Relaxed structures from a DFT study of these cases:
- a 2-atom Fe cluster on hydroxylated monoclinic HfO2(-111), with 2.3 terminal OH and 2.3 bridging OH per nm²
- a single Fe adatom on hydroxylated monoclinic HfO2(-111), with 2.3 terminal OH and 2.3 bridging OH per nm²
- a 3-atom Fe cluster on hydroxylated monoclinic HfO2(-111), with 2.3 terminal OH and 2.3 bridging OH per nm²
- a 4-atom Fe cluster on hydroxylated monoclinic HfO2(-111), with 2.3 terminal OH and 2.3 bridging OH per nm²
- a 5-atom Fe cluster on hydroxylated monoclinic HfO2(-111), with 2.3 terminal OH and 2.3 bridging OH per nm²
- a 6-atom Fe cluster on hydroxylated monoclinic HfO2(-111), with 2.3 terminal OH and 2.3 bridging OH per nm²

They can include metastable forms and reference structures, such as a clean host or a free molecule. Learned potentials proposed many of the starting structures, and made any amorphous part.

A slab (FeH12Hf36O78, net moment 4 μB), relaxed in r2SCAN+rVV10 with the first 45 atoms held:
127
Lattice="11.8704 0 0 -4.9449 11.0328 0 0 0 29.8" pbc="T T F"
H 5.752 0.768 2.002
H 0.146 4.445 2.002
H 6.412 8.123 2.002
O 6.536 0.736 2.554
O 0.931 4.414 2.554
O 7.197 8.091 2.554
H 7.313 2.318 2.788
H 1.708 5.995 2.788
H -3.897 9.673 2.788
O 7.826 3.063 3.194
O 2.221 6.74 3.194
O -3.384 10.418 3.194
O 10.59 0.437 3.717
O 4.985 4.115 3.717
O -0.62 7.792 3.717
O 4.18 0.523 3.891
O -1.425 4.201 3.891
O 4.84 7.878 3.891
O 1.743 1.993 4.308
Hf 9.5 2.306 4.263
O 8.008 5.67 4.308
Hf 3.895 5.984 4.263
O 2.403 9.348 4.308
Hf -1.71 9.662 4.263
Hf 6.26 0.164 4.484
O 8.253 0.694 4.527
Hf 3.756 2.563 4.467
Hf 0.655 3.842 4.484
O 2.648 4.372 4.527
Hf -1.849 6.241 4.467
Hf 6.92 7.519 4.484
O -2.957 8.05 4.527
Hf 4.416 9.918 4.467
Hf 0.508 0.409 4.787
Hf 6.773 4.087 4.787
Hf 1.168 7.764 4.787
O 5.818 2.115 5.187
O 0.212 5.793 5.187
O 6.478 9.47 5.187
O -0.556 2.245 5.378
O 5.71 5.923 5.378
O 0.105 9.6 5.378
O 8.502 3.201 5.728
O 2.897 6.879 5.728
O -2.708 10.556 5.728
O 3.703 2.771 6.435
O -1.908 6.439 6.432
O 4.355 10.119 6.434
O 6.616 0.155 6.793
O 1.003 3.823 6.795
O 7.274 7.5 6.784
O 0.202 0.303 6.942
O 6.473 3.973 6.943
O 0.866 7.656 6.936
Hf 5.489 1.979 7.293
Hf -0.113 5.654 7.294
Hf 6.155 9.33 7.29
Hf 5.999 5.952 7.547
Hf 0.39 9.634 7.543
O 4.224 0.415 7.606
Hf -0.276 2.277 7.587
O -1.38 4.089 7.625
O 4.887 7.763 7.612
O 9.611 1.677 7.677
O 4.024 5.352 7.682
O -1.582 9.043 7.679
Hf 8.519 3.498 7.754
Hf 2.909 7.165 7.75
Hf -2.704 10.859 7.75
Hf 8.361 0.112 7.987
Hf 2.747 3.794 7.987
Hf -2.848 7.48 7.977
O 1.772 1.803 8.354
O 8.041 5.47 8.358
O 2.43 9.143 8.353
O 7.228 1.956 8.536
O 1.629 5.63 8.5
O -3.976 9.315 8.491
O -1.048 6.69 8.836
O 5.205 10.346 8.839
O 4.546 2.982 8.854
O -0.316 2.479 9.617
O 5.991 6.208 9.576
O 0.395 9.926 9.576
O 8.827 3.515 9.931
O 3.208 7.192 9.92
O -2.404 10.877 9.917
O 2.424 3.672 10.084
O -3.177 7.365 10.059
O 3.085 11.015 10.091
Hf 1.437 1.685 10.509
Hf 7.745 5.364 10.512
Hf 2.144 9.031 10.496
O 6.266 8.722 10.735
Hf 7.596 1.955 10.768
Hf 4.479 3.218 10.809
O -0.002 5.109 10.798
Hf 1.986 5.609 10.823
Hf -1.102 6.928 10.794
Hf -3.613 9.282 10.807
Hf 5.168 10.514 10.801
O 5.619 1.408 10.851
O 0.243 0.069 11.018
O 6.503 3.774 10.989
Hf 5.012 7.125 11.04
O 0.915 7.471 10.982
Hf -0.608 10.83 11.033
Hf -1.277 3.549 11.134
O 4.071 5.237 11.412
O -1.537 8.949 11.42
O 9.654 1.46 11.459
O -2.343 5.434 11.527
O 3.265 1.662 11.561
O 3.926 8.998 11.574
O 0.484 2.718 12.076
O 6.69 6.377 12.101
O 1.083 10.039 12.108
H 0.973 3.434 12.545
H 7.208 7.126 12.502
H 1.647 10.707 12.537
O 7.973 8.664 12.725
O 7.498 1.421 12.839
O 1.74 5.069 12.76
Fe 9.298 2.365 13.198
H 2.535 5.047 13.299
H -3.118 8.622 13.285
H 6.751 1.742 13.354

A slab (FeH12Hf36O78, net moment 4 μB), relaxed in PBEsol with the first 45 atoms held:
127
Lattice="11.8704 0 0 -4.9449 11.0328 0 0 0 29.8" pbc="T T F"
H 5.752 0.768 2.002
H 0.146 4.445 2.002
H 6.412 8.123 2.002
O 6.536 0.736 2.554
O 0.931 4.414 2.554
O 7.197 8.091 2.554
H 7.313 2.318 2.788
H 1.708 5.995 2.788
H -3.897 9.673 2.788
O 7.826 3.063 3.194
O 2.221 6.74 3.194
O -3.384 10.418 3.194
O 10.59 0.437 3.717
O 4.985 4.115 3.717
O -0.62 7.792 3.717
O 4.18 0.523 3.891
O -1.425 4.201 3.891
O 4.84 7.878 3.891
O 1.743 1.993 4.308
Hf 9.5 2.306 4.263
O 8.008 5.67 4.308
Hf 3.895 5.984 4.263
O 2.403 9.348 4.308
Hf -1.71 9.662 4.263
Hf 6.26 0.164 4.484
O 8.253 0.694 4.527
Hf 3.756 2.563 4.467
Hf 0.655 3.842 4.484
O 2.648 4.372 4.527
Hf -1.849 6.241 4.467
Hf 6.92 7.519 4.484
O -2.957 8.05 4.527
Hf 4.416 9.918 4.467
Hf 0.508 0.409 4.787
Hf 6.773 4.087 4.787
Hf 1.168 7.764 4.787
O 5.818 2.115 5.187
O 0.212 5.793 5.187
O 6.478 9.47 5.187
O -0.556 2.245 5.378
O 5.71 5.923 5.378
O 0.105 9.6 5.378
O 8.502 3.201 5.728
O 2.897 6.879 5.728
O -2.708 10.556 5.728
O 3.705 2.776 6.434
O -1.905 6.446 6.431
O 4.357 10.127 6.433
O 6.617 0.159 6.795
O 1.004 3.826 6.795
O 7.275 7.504 6.784
O 0.206 0.304 6.94
O 6.475 3.974 6.941
O 0.87 7.658 6.935
Hf 5.488 1.977 7.287
Hf -0.114 5.65 7.287
Hf 6.153 9.326 7.282
Hf 6.003 5.956 7.545
Hf 0.394 9.639 7.542
O 4.221 0.416 7.597
Hf -0.273 2.281 7.585
O -1.384 4.09 7.615
O 4.883 7.763 7.603
O 9.613 1.681 7.687
O 4.025 5.355 7.69
O -1.579 9.047 7.689
Hf 8.513 3.5 7.754
Hf 2.905 7.166 7.752
Hf -2.708 10.861 7.752
Hf 8.362 0.119 7.994
Hf 2.749 3.799 7.99
Hf -2.845 7.485 7.979
O 1.767 1.806 8.357
O 8.034 5.475 8.359
O 2.424 9.146 8.357
O 7.227 1.958 8.54
O 1.627 5.63 8.503
O -3.977 9.315 8.494
O -1.046 6.687 8.832
O 5.203 10.338 8.833
O 4.544 2.974 8.85
O -0.319 2.492 9.612
O 5.991 6.223 9.572
O 0.395 9.943 9.574
O 8.827 3.521 9.924
O 3.206 7.195 9.92
O -2.404 10.881 9.917
O 2.427 3.677 10.079
O -3.168 7.369 10.055
O 3.091 11.021 10.093
Hf 1.427 1.69 10.514
Hf 7.74 5.369 10.516
Hf 2.143 9.036 10.498
O 6.271 8.728 10.743
Hf 7.602 1.97 10.771
Hf 4.473 3.218 10.803
O -0.003 5.124 10.81
Hf 1.989 5.615 10.811
Hf -1.104 6.93 10.788
Hf -3.607 9.288 10.796
Hf 5.168 10.505 10.793
O 5.621 1.423 10.871
O 0.245 0.069 11.026
O 6.498 3.783 10.979
Hf 5.017 7.124 11.046
O 0.914 7.477 10.992
Hf -0.604 10.836 11.036
Hf -1.278 3.556 11.129
O 4.067 5.242 11.421
O -1.538 8.957 11.428
O 9.672 1.452 11.454
O -2.341 5.437 11.526
O 3.262 1.667 11.552
O 3.93 8.996 11.566
O 0.479 2.743 12.072
O 6.7 6.398 12.09
O 1.094 10.058 12.102
H 0.99 3.508 12.502
H 7.236 7.19 12.469
H 1.665 10.765 12.499
O 1.741 4.986 12.734
O 7.976 8.594 12.701
O 7.499 1.381 12.84
Fe 9.262 2.356 13.14
H 2.564 4.933 13.245
H -3.089 8.524 13.239
H 6.755 1.726 13.361

A slab (FeH12Hf36O78, net moment 4 μB), relaxed in rev-vdW-DF2 with the first 45 atoms held:
127
Lattice="11.8704 0 0 -4.9449 11.0328 0 0 0 29.8" pbc="T T F"
H 5.752 0.768 2.002
H 0.146 4.445 2.002
H 6.412 8.123 2.002
O 6.536 0.736 2.554
O 0.931 4.414 2.554
O 7.197 8.091 2.554
H 7.313 2.318 2.788
H 1.708 5.995 2.788
H -3.897 9.673 2.788
O 7.826 3.063 3.194
O 2.221 6.74 3.194
O -3.384 10.418 3.194
O 10.59 0.437 3.717
O 4.985 4.115 3.717
O -0.62 7.792 3.717
O 4.18 0.523 3.891
O -1.425 4.201 3.891
O 4.84 7.878 3.891
O 1.743 1.993 4.308
Hf 9.5 2.306 4.263
O 8.008 5.67 4.308
Hf 3.895 5.984 4.263
O 2.403 9.348 4.308
Hf -1.71 9.662 4.263
Hf 6.26 0.164 4.484
O 8.253 0.694 4.527
Hf 3.756 2.563 4.467
Hf 0.655 3.842 4.484
O 2.648 4.372 4.527
Hf -1.849 6.241 4.467
Hf 6.92 7.519 4.484
O -2.957 8.05 4.527
Hf 4.416 9.918 4.467
Hf 0.508 0.409 4.787
Hf 6.773 4.087 4.787
Hf 1.168 7.764 4.787
O 5.818 2.115 5.187
O 0.212 5.793 5.187
O 6.478 9.47 5.187
O -0.556 2.245 5.378
O 5.71 5.923 5.378
O 0.105 9.6 5.378
O 8.502 3.201 5.728
O 2.897 6.879 5.728
O -2.708 10.556 5.728
O 3.699 2.772 6.449
O -1.912 6.439 6.447
O 4.351 10.12 6.449
O 6.62 0.155 6.809
O 1.006 3.821 6.811
O 7.278 7.499 6.8
O 0.203 0.299 6.959
O 6.473 3.97 6.959
O 0.866 7.652 6.953
Hf 5.488 1.978 7.309
Hf -0.113 5.652 7.309
Hf 6.154 9.328 7.304
O 4.221 0.413 7.629
Hf -0.273 2.275 7.614
Hf 6.001 5.951 7.573
O 4.883 7.761 7.635
Hf 0.393 9.633 7.569
O 9.611 1.671 7.695
O -1.384 4.087 7.65
O 4.023 5.346 7.699
O -1.582 9.037 7.697
Hf 8.512 3.49 7.773
Hf 2.903 7.158 7.77
Hf -2.709 10.851 7.77
Hf 8.359 0.106 8.023
Hf 2.746 3.788 8.022
Hf -2.849 7.474 8.012
O 1.77 1.799 8.39
O 8.038 5.466 8.393
O 2.427 9.139 8.389
O 1.623 5.624 8.538
O -3.981 9.308 8.529
O 7.223 1.95 8.574
O 4.549 2.975 8.893
O -1.045 6.681 8.876
O 5.209 10.338 8.876
O 5.981 6.198 9.617
O 0.386 9.915 9.617
O -0.324 2.468 9.658
O 8.827 3.509 9.97
O 3.209 7.183 9.96
O -2.402 10.868 9.957
O 2.422 3.663 10.133
O -3.176 7.355 10.108
O 3.086 11.006 10.141
Hf 2.143 9.022 10.546
Hf 1.434 1.675 10.56
Hf 7.743 5.356 10.562
Hf 7.599 1.95 10.83
Hf -1.105 6.915 10.847
O 6.267 8.708 10.785
O 5.62 1.398 10.899
Hf 4.475 3.205 10.86
O -0.005 5.095 10.85
Hf 1.986 5.601 10.886
Hf -3.611 9.274 10.87
Hf 5.165 10.5 10.851
O 0.912 7.464 11.05
O 0.242 0.061 11.085
O 6.5 3.769 11.052
Hf 5.009 7.11 11.104
Hf -0.609 10.817 11.096
Hf -1.282 3.534 11.195
O 9.656 1.449 11.525
O 4.066 5.226 11.487
O -1.54 8.938 11.493
O 3.261 1.649 11.632
O -2.348 5.42 11.603
O 3.924 8.983 11.643
O 0.481 2.708 12.145
O 6.692 6.367 12.168
O 1.09 10.033 12.176
H 0.978 3.438 12.612
H 7.215 7.129 12.574
H 1.659 10.712 12.608
O 1.728 5.05 12.833
O 7.965 8.647 12.799
O 7.487 1.421 12.917
Fe 9.29 2.359 13.27
H 6.739 1.758 13.442
H 2.528 5.028 13.382
H -3.121 8.606 13.368

A slab (Fe2H12Hf36O78, net moment 6 μB), relaxed in r2SCAN+rVV10 with the first 45 atoms held:
128
Lattice="11.8704 0 0 -4.9449 11.0328 0 0 0 29.8" pbc="T T F"
H 5.752 0.768 2.002
H 0.146 4.445 2.002
H 6.412 8.123 2.002
O 6.536 0.736 2.554
O 0.931 4.414 2.554
O 7.197 8.091 2.554
H 7.313 2.318 2.788
H 1.708 5.995 2.788
H -3.897 9.673 2.788
O 7.826 3.063 3.194
O 2.221 6.74 3.194
O -3.384 10.418 3.194
O 10.59 0.437 3.717
O 4.985 4.115 3.717
O -0.62 7.792 3.717
O 4.18 0.523 3.891
O -1.425 4.201 3.891
O 4.84 7.878 3.891
O 1.743 1.993 4.308
Hf 9.5 2.306 4.263
O 8.008 5.67 4.308
Hf 3.895 5.984 4.263
O 2.403 9.348 4.308
Hf -1.71 9.662 4.263
Hf 6.26 0.164 4.484
O 8.253 0.694 4.527
Hf 3.756 2.563 4.467
Hf 0.655 3.842 4.484
O 2.648 4.372 4.527
Hf -1.849 6.241 4.467
Hf 6.92 7.519 4.484
O -2.957 8.05 4.527
Hf 4.416 9.918 4.467
Hf 0.508 0.409 4.787
Hf 6.773 4.087 4.787
Hf 1.168 7.764 4.787
O 5.818 2.115 5.187
O 0.212 5.793 5.187
O 6.478 9.47 5.187
O -0.556 2.245 5.378
O 5.71 5.923 5.378
O 0.105 9.6 5.378
O 8.502 3.201 5.728
O 2.897 6.879 5.728
O -2.708 10.556 5.728
O 3.707 2.772 6.433
O -1.912 6.433 6.431
O 4.354 10.122 6.437
O 6.62 0.16 6.799
O 1.003 3.822 6.792
O 7.269 7.502 6.781
O 0.201 0.298 6.943
O 6.47 3.972 6.943
O 0.867 7.656 6.938
Hf 5.495 1.983 7.297
Hf -0.115 5.653 7.293
Hf 6.149 9.333 7.29
Hf 5.995 5.952 7.545
Hf 0.391 9.636 7.541
O 4.226 0.415 7.606
Hf -0.274 2.272 7.583
O -1.375 4.087 7.636
O 4.884 7.764 7.624
O 9.613 1.68 7.676
O 4.02 5.354 7.681
O -1.583 9.04 7.672
Hf -2.7 10.854 7.747
Hf 8.52 3.5 7.759
Hf 2.906 7.166 7.751
Hf 8.361 0.119 8.001
Hf 2.746 3.791 7.982
Hf -2.852 7.478 7.972
O 1.782 1.8 8.34
O 8.029 5.476 8.352
O 2.432 9.148 8.355
O 7.238 1.968 8.547
O 1.623 5.628 8.502
O -3.977 9.309 8.495
O 4.537 2.981 8.85
O -1.052 6.697 8.831
O 5.205 10.351 8.844
O -0.308 2.434 9.614
O 5.983 6.199 9.582
O 0.391 9.919 9.572
O 8.841 3.566 9.94
O 3.19 7.191 9.923
O -2.402 10.869 9.911
O 2.41 3.662 10.079
O -3.178 7.346 10.057
O 3.083 11.017 10.107
Hf 1.447 1.663 10.498
Hf 7.717 5.365 10.51
Hf 2.139 9.036 10.496
O 6.258 8.711 10.732
O 5.613 1.411 10.838
Hf 7.599 1.973 10.81
Hf 4.466 3.215 10.803
O -0.055 5.099 10.772
Hf 1.96 5.599 10.811
Hf -1.103 6.945 10.789
Hf -3.622 9.273 10.8
Hf 5.165 10.516 10.807
O 0.249 0.051 11.023
O 6.477 3.783 10.96
Hf 4.991 7.124 11.043
O 0.899 7.465 10.976
Hf -0.604 10.834 11.029
Hf -1.262 3.493 11.146
O 4.043 5.236 11.408
O -1.546 8.945 11.414
O 9.674 1.455 11.465
O 3.264 1.653 11.563
O 3.92 8.992 11.578
O -2.393 5.523 11.675
O 0.507 2.683 12.065
O 6.665 6.376 12.11
O 1.066 10.026 12.102
H 7.186 7.131 12.5
H 1.628 10.705 12.531
H 0.968 3.402 12.554
O 7.968 8.641 12.719
O 1.697 5.082 12.751
O 7.364 1.301 12.871
Fe 9.025 2.377 13.146
H 6.585 1.632 13.328
H 2.487 5.068 13.296
H -3.118 8.616 13.273
Fe 9.491 4.513 13.403

A slab (Fe2H12Hf36O78, net moment 6 μB), relaxed in r2SCAN+rVV10 with the first 45 atoms held:
128
Lattice="11.8704 0 0 -4.9449 11.0328 0 0 0 29.8" pbc="T T F"
H 5.752 0.768 2.002
H 0.146 4.445 2.002
H 6.412 8.123 2.002
O 6.536 0.736 2.554
O 0.931 4.414 2.554
O 7.197 8.091 2.554
H 7.313 2.318 2.788
H 1.708 5.995 2.788
H -3.897 9.673 2.788
O 7.826 3.063 3.194
O 2.221 6.74 3.194
O -3.384 10.418 3.194
O 10.59 0.437 3.717
O 4.985 4.115 3.717
O -0.62 7.792 3.717
O 4.18 0.523 3.891
O -1.425 4.201 3.891
O 4.84 7.878 3.891
O 1.743 1.993 4.308
Hf 9.5 2.306 4.263
O 8.008 5.67 4.308
Hf 3.895 5.984 4.263
O 2.403 9.348 4.308
Hf -1.71 9.662 4.263
Hf 6.26 0.164 4.484
O 8.253 0.694 4.527
Hf 3.756 2.563 4.467
Hf 0.655 3.842 4.484
O 2.648 4.372 4.527
Hf -1.849 6.241 4.467
Hf 6.92 7.519 4.484
O -2.957 8.05 4.527
Hf 4.416 9.918 4.467
Hf 0.508 0.409 4.787
Hf 6.773 4.087 4.787
Hf 1.168 7.764 4.787
O 5.818 2.115 5.187
O 0.212 5.793 5.187
O 6.478 9.47 5.187
O -0.556 2.245 5.378
O 5.71 5.923 5.378
O 0.105 9.6 5.378
O 8.502 3.201 5.728
O 2.897 6.879 5.728
O -2.708 10.556 5.728
O 3.703 2.788 6.435
O -1.904 6.461 6.437
O 4.373 10.133 6.431
O 6.616 0.16 6.774
O 1.013 3.839 6.8
O 7.288 7.495 6.805
O 0.21 0.299 6.942
O 6.468 3.979 6.941
O 0.866 7.654 6.948
Hf 5.489 1.98 7.292
Hf -0.132 5.667 7.318
Hf 6.167 9.326 7.296
Hf -0.266 2.289 7.539
Hf 0.394 9.641 7.539
O 4.211 0.417 7.571
O -1.391 4.081 7.578
Hf 5.999 5.96 7.561
O 4.889 7.769 7.593
O 9.633 1.684 7.685
O 4.018 5.359 7.685
Hf 2.913 7.176 7.737
O -1.567 9.03 7.728
Hf -2.699 10.845 7.748
Hf 8.507 3.495 7.756
Hf 8.367 0.132 7.966
Hf 2.754 3.798 7.997
Hf -2.825 7.449 8.029
O 1.767 1.801 8.344
O 2.455 9.165 8.311
O 8.015 5.462 8.378
O 7.227 1.951 8.506
O 1.637 5.639 8.536
O -3.964 9.299 8.519
O 5.223 10.354 8.845
O 4.535 2.982 8.864
O -1.104 6.564 8.884
O 0.464 10.057 9.537
O -0.249 2.615 9.574
O 5.963 6.228 9.603
O 8.813 3.495 9.917
O 3.252 7.236 9.888
O -2.41 10.924 9.907
O 8.061 0.007 10.067
O 2.403 3.674 10.114
O -3.193 7.319 10.138
Hf 2.176 9.07 10.426
Hf 1.488 1.7 10.484
Hf 7.718 5.348 10.522
O 0.839 7.552 10.639
O 5.616 1.404 10.816
Hf 7.598 1.919 10.83
Hf 4.49 3.217 10.826
Hf 2.011 5.692 10.751
O 6.261 8.751 10.786
Hf -3.606 9.282 10.821
Hf 5.173 10.571 10.803
Hf -1.159 6.861 10.942
O 0.261 0.101 11.028
O 6.512 3.765 11.028
O 0.074 5.069 10.986
Hf -0.608 10.856 10.997
Hf -1.265 3.474 11.053
Hf 4.996 7.158 11.087
O -1.496 8.976 11.291
O 4.024 5.204 11.39
O 9.687 1.581 11.451
O 3.258 1.67 11.569
O 9.488 5.252 11.586
O 3.931 9.056 11.552
O 0.378 2.614 12.144
O 6.675 6.388 12.126
O 1.045 9.961 12.132
H 7.214 7.127 12.516
O 2.096 6.656 12.619
H 1.574 10.687 12.571
O 7.339 1.204 12.73
H 0.15 1.898 12.748
O -3.781 8.664 12.728
Fe 0.42 7.938 12.815
H -2.949 8.47 13.204
H 8.133 1.162 13.269
H 2.431 6.195 13.393
Fe -0.995 7.063 14.22

A slab (Fe2H12Hf36O78, net moment 6 μB), relaxed in PBEsol with the first 45 atoms held:
128
Lattice="11.8704 0 0 -4.9449 11.0328 0 0 0 29.8" pbc="T T F"
H 5.752 0.768 2.002
H 0.146 4.445 2.002
H 6.412 8.123 2.002
O 6.536 0.736 2.554
O 0.931 4.414 2.554
O 7.197 8.091 2.554
H 7.313 2.318 2.788
H 1.708 5.995 2.788
H -3.897 9.673 2.788
O 7.826 3.063 3.194
O 2.221 6.74 3.194
O -3.384 10.418 3.194
O 10.59 0.437 3.717
O 4.985 4.115 3.717
O -0.62 7.792 3.717
O 4.18 0.523 3.891
O -1.425 4.201 3.891
O 4.84 7.878 3.891
O 1.743 1.993 4.308
Hf 9.5 2.306 4.263
O 8.008 5.67 4.308
Hf 3.895 5.984 4.263
O 2.403 9.348 4.308
Hf -1.71 9.662 4.263
Hf 6.26 0.164 4.484
O 8.253 0.694 4.527
Hf 3.756 2.563 4.467
Hf 0.655 3.842 4.484
O 2.648 4.372 4.527
Hf -1.849 6.241 4.467
Hf 6.92 7.519 4.484
O -2.957 8.05 4.527
Hf 4.416 9.918 4.467
Hf 0.508 0.409 4.787
Hf 6.773 4.087 4.787
Hf 1.168 7.764 4.787
O 5.818 2.115 5.187
O 0.212 5.793 5.187
O 6.478 9.47 5.187
O -0.556 2.245 5.378
O 5.71 5.923 5.378
O 0.105 9.6 5.378
O 8.502 3.201 5.728
O 2.897 6.879 5.728
O -2.708 10.556 5.728
O 3.709 2.778 6.431
O -1.909 6.44 6.432
O 4.356 10.13 6.436
O 6.621 0.161 6.8
O 1.003 3.826 6.792
O 7.27 7.507 6.781
O 0.206 0.298 6.941
O 6.472 3.974 6.939
O 0.871 7.659 6.935
Hf 5.494 1.978 7.29
Hf -0.117 5.649 7.288
Hf 6.148 9.329 7.284
Hf 5.999 5.957 7.54
Hf 0.395 9.64 7.541
O 4.223 0.414 7.592
Hf -0.27 2.276 7.58
O -1.378 4.088 7.625
O 4.88 7.765 7.61
O 9.616 1.683 7.684
O 4.021 5.358 7.692
O -1.58 9.042 7.682
Hf -2.703 10.855 7.748
Hf 8.514 3.5 7.76
Hf 2.902 7.169 7.752
Hf 8.362 0.127 8.006
Hf 2.748 3.795 7.981
Hf -2.849 7.482 7.976
O 1.78 1.8 8.341
O 8.021 5.479 8.351
O 2.426 9.15 8.36
O 7.237 1.968 8.543
O 1.622 5.629 8.502
O -3.977 9.306 8.499
O 4.534 2.971 8.843
O -1.05 6.693 8.833
O 5.204 10.346 8.84
O -0.309 2.439 9.606
O 5.984 6.223 9.575
O 0.391 9.939 9.571
O 8.842 3.572 9.934
O 3.187 7.195 9.924
O -2.402 10.868 9.911
O 2.415 3.67 10.07
O -3.168 7.343 10.059
O 3.088 11.026 10.108
Hf 1.441 1.666 10.5
Hf 7.706 5.367 10.506
Hf 2.138 9.044 10.499
O 6.262 8.722 10.742
Hf 7.601 1.986 10.814
Hf 4.458 3.215 10.793
O -0.053 5.113 10.786
Hf 1.969 5.607 10.797
Hf -1.104 6.944 10.791
Hf -3.616 9.278 10.791
Hf 5.164 10.514 10.801
O 5.612 1.425 10.857
O 6.468 3.793 10.938
O 0.252 0.053 11.029
Hf 4.998 7.128 11.047
O 0.898 7.472 10.983
Hf -0.601 10.839 11.034
Hf -1.251 3.498 11.137
O 4.041 5.243 11.412
O -1.546 8.95 11.423
O 9.687 1.464 11.458
O 3.262 1.658 11.55
O 3.925 8.995 11.568
O -2.392 5.504 11.68
O 0.517 2.712 12.053
O 6.675 6.394 12.096
O 1.079 10.049 12.097
H 0.998 3.483 12.5
H 7.215 7.188 12.467
H 1.642 10.767 12.506
O 1.706 4.997 12.72
O 7.969 8.574 12.696
O 7.365 1.285 12.873
Fe 9.024 2.376 13.08
H 2.524 4.957 13.242
H -3.092 8.514 13.229
H 6.595 1.654 13.336
Fe 9.364 4.465 13.334

A slab (Fe2H12Hf36O78, net moment 6 μB), relaxed in rev-vdW-DF2 with the first 45 atoms held:
128
Lattice="11.8704 0 0 -4.9449 11.0328 0 0 0 29.8" pbc="T T F"
H 5.752 0.768 2.002
H 0.146 4.445 2.002
H 6.412 8.123 2.002
O 6.536 0.736 2.554
O 0.931 4.414 2.554
O 7.197 8.091 2.554
H 7.313 2.318 2.788
H 1.708 5.995 2.788
H -3.897 9.673 2.788
O 7.826 3.063 3.194
O 2.221 6.74 3.194
O -3.384 10.418 3.194
O 10.59 0.437 3.717
O 4.985 4.115 3.717
O -0.62 7.792 3.717
O 4.18 0.523 3.891
O -1.425 4.201 3.891
O 4.84 7.878 3.891
O 1.743 1.993 4.308
Hf 9.5 2.306 4.263
O 8.008 5.67 4.308
Hf 3.895 5.984 4.263
O 2.403 9.348 4.308
Hf -1.71 9.662 4.263
Hf 6.26 0.164 4.484
O 8.253 0.694 4.527
Hf 3.756 2.563 4.467
Hf 0.655 3.842 4.484
O 2.648 4.372 4.527
Hf -1.849 6.241 4.467
Hf 6.92 7.519 4.484
O -2.957 8.05 4.527
Hf 4.416 9.918 4.467
Hf 0.508 0.409 4.787
Hf 6.773 4.087 4.787
Hf 1.168 7.764 4.787
O 5.818 2.115 5.187
O 0.212 5.793 5.187
O 6.478 9.47 5.187
O -0.556 2.245 5.378
O 5.71 5.923 5.378
O 0.105 9.6 5.378
O 8.502 3.201 5.728
O 2.897 6.879 5.728
O -2.708 10.556 5.728
O 3.703 2.772 6.447
O -1.916 6.433 6.447
O 4.35 10.123 6.451
O 6.623 0.159 6.816
O 1.005 3.822 6.807
O 7.273 7.502 6.797
O 0.202 0.295 6.958
O 6.47 3.969 6.958
O 0.867 7.653 6.953
Hf 5.494 1.98 7.313
Hf -0.116 5.651 7.31
Hf 6.148 9.331 7.306
O 4.223 0.412 7.627
Hf -0.271 2.27 7.609
Hf 5.997 5.952 7.569
O 4.88 7.762 7.644
Hf 0.394 9.634 7.567
O 9.613 1.674 7.693
O -1.379 4.085 7.661
O 4.019 5.348 7.7
O -1.583 9.033 7.69
Hf 8.513 3.492 7.777
Hf 2.899 7.16 7.771
Hf -2.706 10.846 7.766
Hf 8.359 0.114 8.036
Hf 2.744 3.785 8.014
Hf -2.853 7.471 8.008
O 1.782 1.794 8.374
O 8.025 5.471 8.386
O 2.429 9.142 8.391
O 1.618 5.622 8.538
O -3.982 9.301 8.532
O 7.234 1.962 8.582
O 4.54 2.974 8.887
O -1.048 6.689 8.873
O 5.208 10.342 8.882
O 5.973 6.192 9.621
O 0.381 9.907 9.614
O -0.315 2.422 9.652
O 8.841 3.558 9.981
O 3.191 7.181 9.962
O -2.401 10.858 9.95
O 2.408 3.654 10.125
O -3.178 7.334 10.109
O 3.083 11.009 10.156
Hf 1.445 1.652 10.547
Hf 2.139 9.027 10.547
Hf 7.712 5.355 10.556
O -0.055 5.085 10.822
Hf -1.107 6.929 10.846
O 6.258 8.699 10.782
O 5.611 1.399 10.883
Hf 7.601 1.966 10.874
Hf 4.462 3.2 10.853
Hf 1.963 5.59 10.872
Hf -3.62 9.264 10.863
Hf 5.162 10.503 10.858
O 6.474 3.778 11.022
O 0.897 7.457 11.041
O 0.248 0.043 11.088
Hf 4.989 7.11 11.107
Hf -0.606 10.819 11.093
Hf -1.263 3.48 11.201
O 9.675 1.448 11.531
O 4.04 5.224 11.479
O -1.549 8.932 11.488
O 3.26 1.64 11.631
O 3.919 8.979 11.646
O -2.396 5.492 11.744
O 0.506 2.674 12.129
O 6.667 6.365 12.173
O 1.074 10.019 12.17
H 0.975 3.407 12.616
H 7.194 7.133 12.571
H 1.632 10.711 12.609
O 1.692 5.055 12.819
O 7.957 8.626 12.793
O 7.342 1.317 12.952
Fe 9.033 2.377 13.202
H 6.561 1.671 13.414
H 2.487 5.043 13.376
H -3.126 8.596 13.359
Fe 9.445 4.475 13.469
